First-principles data

CuHgSeBr (#51), bromine vacancy defect, site 2e at 0.25 0 0.05, in equilibrium with the phases into which the crystal would decompose; r²SCAN+rVV10 with HSE06 band edges (remark: further charges may be stable); defect formation energy ΔH_D,q (q = +1, E_F = E_V) 0.33 eV; defect formation energy ΔH_D,q (q = -1, E_F = E_V) 4.38 eV